Computed values

crystal, system, functional, remark, result
V_Si near the interface of HfO2-capped SiO2 on Si(001), "7.2 Å into the Si from interface 1, the upper (001) face of Si against SiO2, at a site bonded to 4 Si", TASK, one site in one model; a nearby site is lower; a lower state of another sort isn't counted; the same calculation in HSE06 missed its lab check, defect level (+1/0) above EV of silicon 0.02 eV
Si vacancy with added H near the interface of Si3N4 on Si(001), 1.2 Å into the Si from interface 1, r2SCAN, one site in one model; one charge is only metastable; the passivant doesn't stay bonded at the defect; includes a wider rearrangement of the stack; its rebonding leaves an atom further out short of a bond; its depth differs with its charge; the same calculation in HSE06 missed its lab check, defect level (+1/-1) above EV of silicon -0.55 eV; defect level (0/-1) above EV of silicon -1.15 eV
O vacancy near the interface of ZrO2 on SiO2 on Si(001), "4.7 Å into the amorphous ZrO2 from interface 3, the second interface of SiO2 with ZrO2, at a site bonded to 3 Zr", TASK, one site in one model; a metastable level in HSE06; the glass itself may hold the carrier; not converged with the cell's size; the same calculation in HSE06 missed its lab check, defect level (0/-1) above EV of silicon 0.91 eV
interstitial H atom near the interface of a HfO2 layer on Si(001), "0.2 Å into the Si from interface 1, the upper (001) face of Si against HfO2, bonded to 1 O at charge +1, bonded to 2 Hf at charge -1", HSE06, one site in one model; a metastable level; its rebonding leaves an atom further out short of a bond; its depth differs with its charge; this method missed its lab check, "defect level (0/-1) above EV of silicon 0.16 eV; EC − Et (0/-1, Si) 0.97 eV; Fermi level above the amorphous HfO2 VBM at which charge states 0 and -1 have equal formation energy 2.33 eV; energy from the 0/-1 transition level up to the amorphous HfO2 CBM 3.22 eV"
interstitial H atom near the interface of an Al2O3 layer on Si(001), "7.9 Å into the Si from interface 2, the lower (001) face of Si against Al2O3, bonded to 2 Si at charge +1, bonded to 1 Si at charge -1", r2SCAN, one site in one model; a metastable level in HSE06; its depth differs with its charge; the same calculation in HSE06 missed its lab check, defect level (+1/0) above EV of silicon 0.57 eV
near-interface Si vacancy in SiO2/Si(111), "1.5 Å into the Si from interface 2, at a site bonded to 4 Si", TASK, one site in one model; one charge is only metastable; the defect moves or rebonds away from this site; includes a wider rearrangement of the stack; the same calculation in HSE06 missed its lab check, defect level (+1/0) above EV of silicon -0.47 eV
H_i near the interfaces of the Hf0.5Zr0.5O2/SiO2/Si(001) stack, "2.3 Å into the amorphous Hf0.5Zr0.5O2 from interface 2, the first interface of SiO2 with Hf0.5Zr0.5O2, bonded to 1 O at charge +1, bonded to 2 Hf at charge -1", TASK, one site in one model; includes a wider rearrangement of the stack; not converged with the cell's size; the same calculation in HSE06 missed its lab check, defect level (+1/-1) above EV of silicon 0.43 eV
near-interface N vacancy in Si2N2O/Si(001), "1.4 Å into the amorphous Si2N2O from interface 1, at a site bonded to 3 Si", r2SCAN, one site in one model; one charge is only metastable; includes a wider rearrangement of the stack; the same calculation in HSE06 missed its lab check, defect level (+1/-1) above EV of silicon 1.00 eV
Si4O5N2/Si(001), "Si dangling bond (backed by three Si, a centre of the Pb family) with added O near the interface, 0.9 Å into the Si from interface 1", HISS, one site in one model; a lower structure may be missing; the passivant also bonds to other atoms; its rebonding leaves an atom further out short of a bond; the same calculation in HSE06 missed its lab check, defect level (+1/0) above EV of silicon 0.33 eV; defect level (0/-1) above EV of silicon 1.37 eV